Calculated properties

| compound | space group | method | ħω_ph at 50% of cumulative ρ(77 K) [meV] |
|---|---|---|---|
| lanthanum tin oxide (La$_3$SnO) | Pm$\bar{3}$m | r2SCAN meta-GGA | 9.6 |